First-principles data

compound & system & theory & remark & result \\
\hline
bare tetragonal SrTiO3(001), SrO-ended & ordered monolayer of the sulfonic acid C4H10O3S (R-SO3H → RSO3* + H*, R = butyl, H* on a surface anion), 2.2 molecules per nm², 2 per cell & rev-vdW-DF2 & this kind of calculation missed its lab check; such tilts were far too large & average inclination of the tails to the substrate normal 90.5 ° \\
amorphous phase of In-Ga-Zn-O with 3:1:1 cation stoichiometry & In atom (neighbours O at 2.13, 2.14, 2.17 and 2.38 Å; nearest metal Zn at 3.06 Å; 2.32 Å from the defect) with the most spin in its sphere at an O vacancy holding one H (charge 0; as H on metal; the missing O was bonded to 2 In and 2 Zn; nearest metals Zn at 1.9 Å, In at 2.3 Å, In at 2.3 Å, Zn at 2.5 Å and Zn at 3.1 Å) & DFT (r2SCAN) & a learned potential made the glass; it may ionize in a larger cell; this form is never the stable one in HSE06 & s contribution to the local spin moment in the PAW sphere 0.142 electrons; p component of the local spin magnetization in the PAW sphere 0.072 electrons; net spin of d character in the atom's projector augmented-wave sphere 0.003 electrons \\